Simulation summary

## TaLiS₃ (No. 161)
DFT-PBEsol results
calculated Eg (direct): 0.560 eV